DFT results

## OCH3-functionalized α-cristobalite SiO2(101) (4.9 groups nm⁻²), reaction C-H* + RuO4 → C-(RuO4·H)*, cell footprint 1.63 nm²
rev-vdW-DF2//r2SCAN+rVV10 results
remark: not checked against measurements
E(adsorbed products) − E(separated reactants), with the surface annealed: -1.32 eV

## clean TiN(100), reaction MoCl5 → MoCl4* + Cl* at a full inhibitor layer of CF3C2H4SH (bound by CF3C2H4SH → C3H4SF3* + ½ H2; 5.6 per nm²), less one molecule per cell,, cell footprint 1.78 nm²
optB88-vdW//r2SCAN+rVV10 results
remark: not checked against measurements; a product has no bond to the surface, and might desorb
reaction energy from the separated reactants to the adsorbed products: -1.02 eV